Calculated properties

At the DFT (PBE) level, RuAl$_{2}$ [I4/mmm] (+2% uniaxial strain along [100], other dimensions held) (remark: without LO-TO splitting) shows a highest-frequency Γ mode without LO–TO splitting of 432 cm-1.